First-principles data

A surface Si atom (bonded to 3 Ge, and to Ru of the adsorbate; 0.4 Å below the adsorbate-free surface's top heavy atom) beside intact adsorbed RuCp2 on bare Si0.5Ge0.5(100), with buckled dimers (p(2×2)) (coverage 0.82 per nm²) was studied in r²SCAN+rVV10 (remark: one random arrangement of the alloy; partly dissociated, with a bond stretched by over 18%), where its shortest Si–Ge bond length equals 2.38 angstrom, its distance from Si to its farthest bonded Ge neighbor equals 2.50 angstrom and its surface–adsorbate Si–Ru bond length equals 2.50 angstrom.